Simulation summary

Task: estimate the HSE result for Cs2PdSe2 (Immm).
Answer: calculated band gap 1.89 eV

Q: What does r²SCAN give for HgAlTeI (P3m1)?
A: The lowest Γ-point phonon frequency excluding acoustic modes (imaginary reported as negative) is 18.25 cm-1.